Within PBEsol+SOC, FeCN<sub>2</sub> (P-6m2) is found to have a net magnetization of 0.00 Bohr magnetons per atom.

Cu<sub>2</sub>HgSiS<sub>4</sub> (I-42m) was studied in GAM, where its enthalpy of formation equals -0.28 eV atom⁻¹.

Y<sub>2</sub>ZrScP<sub>2</sub> (Immm) was studied in DFT-PBEsol, where its density of states within about 0.4 eV of the Fermi energy equals 0.978 states/eV per atom, its maximum zone-centre vibrational frequency of the computational cell equals 290.9 1/cm and its enthalpy of mixing ΔH<sub>mix</sub> from the I4/mmm end members YScP and YZrP equals 18.28 meV atom⁻¹.

Au<sub>3</sub>NbTe<sub>4</sub> (P-43m) was studied in PET-MAD-S 1.6 (machine-learned potential), where its enthalpy of formation equals -0.31 eV atom⁻¹.